Calculated properties

Neutral interstitial Ga in GaBAs$_{2}$ (space group I-42d, tetragonal) (pure-element reservoirs, 64-atom supercell) was studied in PBEsol (remark: doubtful), where its energy of formation equals 4.1 eV.
Within SOGGA11, Cd substituting for Al in AgCu2AlS4 (space group I-42m) (1 in 4) is found to have an electronic density of states near the Fermi level (within about 0.4 eV) of 0.699 states/eV per atom.